the Bethe-Salpeter equation for an X-ray absorption spectrum (on r²SCAN's bands) run on orthorhombic LuCuO3 [Pnma, orthorhombic] (remark: at one of O's 2 sites) finished: X-ray absorption cross section at the first maximum of the oxygen K edge from the Bethe–Salpeter equation = 1.47 Mb